First-principles data

With SevenNet-0 (machine-learned potential), we obtain for Ag2CuSn (P3m1) (at 2.5 GPa) a cell volume per atom of 18.2 Å³ per atom.